Compound  System  Functional  Remark  Result
amorphous SiO2 surface with an OH density of 4.1 nm⁻²  reaction O-H* + O-AlMe(OiPr)* → (O)2Al(OiPr)* + CH4 (later ligand exchange; following O-H* + AlMe2(OiPr) → O-AlMe(OiPr)* + CH4; the grafted Al is bonded to one O and one OH of the surface), slab model with a 1.45 nm² lateral cell  transition-state theory on ωB97M-V//r2SCAN+rVV10  r2SCAN+rVV10 missed its lab check on barriers; a higher saddle may lie on the way; one patch of a glass that a learned potential made  log k (base 10, s⁻¹), 100 °C -0.1; log k (base 10, s⁻¹), 200 °C 2.5; log k (base 10, s⁻¹), 300 °C 4.2; log k (base 10, s⁻¹), 400 °C 5.4
Cl/Si(100)-(2×1) with Cl-Si-Si-Cl dimers  etch step (*Si)2(*SiCl)SiCl → the surface without it + SiCl2(g) (SiCl2 leaving, with its neighbour's Cl; biaxially strained by -2%), simulation box with 1.14 nm² in-plane area  transition-state theory on r2SCAN+rVV10  this method missed its lab check on barriers; for the first to leave a perfect terrace; the products lie above the transition state  log10 of the first-order rate constant (s⁻¹) for crossing the reaction barrier at 25 °C -63.7; log10 of the first-order rate constant (s⁻¹) for crossing the reaction barrier at 250 °C -29.6; log10 of the first-order rate constant (s⁻¹) for crossing the reaction barrier at 600 °C -11.5
Si(110) with H termination away from the reaction site  reaction Cl* + H* → HCl(g) (recombinative desorption) at two bonded surface atoms (Ge-Cl and Ge-H), slab model with a 1.25 nm² lateral cell  transition-state theory on rev-vdW-DF2//r2SCAN+rVV10  r2SCAN+rVV10 missed its lab check on barriers; the products lie above the transition state  log k (base 10, s⁻¹), 400 °C 0.4; log k (base 10, s⁻¹), 600 °C 3.4; log k (base 10, s⁻¹), 800 °C 5.2; log k (base 10, s⁻¹), 1000 °C 6.5